DFT results

Crystal & Space group & Method & Remark & InGa$_{2}$P$_{3}$–InGa$_{2}$As$_{3}$ mixing energy (Cm endmembers as reference) [meV per atom] \\
\hline
In2Ga4As3P3 & Cm & LDA & doubtful: it includes the strain energy of another functional's geometry & 5.488 \\